DFT results

ramsayite (Na2Ti2Si2O9) was studied in r²SCAN, where its avg. Bader charge (Na) equals 0.89 e, its avg. Bader charge (Ti) equals 2.36 e, its avg. Bader charge (Si) equals 3.33 e and its avg. Bader charge (O) equals -1.46 e.
ScTi9N9 (P-1) was studied in r²SCAN, where its elastic tensor component C24 equals 6.5 GPa, its elastic tensor component C25 equals -7.9 GPa, its elastic tensor component C26 equals -9.5 GPa, its elastic tensor component C34 equals -5.9 GPa, its elastic tensor component C35 equals 19.4 GPa and its elastic tensor component C36 equals -3.7 GPa.
Sr2Pd3PtGe4 (P-4m2) was studied in r²SCAN, where its Pd 4d electron count per atom (filled states) equals 9.3, its Pd 4d-band center vs. E_F (occupied states) equals -3.55 eV, its Pt 5d electron count per atom (filled states) equals 9.0, its Pt 5d-band center vs. E_F (occupied states) equals -3.68 eV, its Ge 4s electron count per atom (filled states) equals 1.5 and its Ge 4s-band center vs. E_F (occupied states) equals -8.72 eV.
Within r²SCAN, SrCu5Zn7 (Imm2) is found to have a ρλ along the worst axis of 13.7 ×10⁻¹⁶ Ω m².
Within r²SCAN, Sc3Sn (P63/mmc) is found to have a closest Sc–Sc contact distance of 3.14 Å and a nearest-neighbour bond length d(Sc–Sn) of 3.17 Å.
Hf5C4N (Immm) was studied in r²SCAN, where its elastic tensor component C11 equals 524 GPa, its elastic tensor component C12 equals 110 GPa, its elastic tensor component C13 equals 123 GPa, its elastic tensor component C22 equals 547 GPa, its elastic tensor component C23 equals 110 GPa and its elastic tensor component C33 equals 520 GPa.
Y4Rh2Ag (R-3m) was studied in r²SCAN, where its volume per atom equals 24 Å3/atom.
Sr3ZnSn2 (Pnma) was studied in r²SCAN, where its volume per atom equals 34 Å3/atom.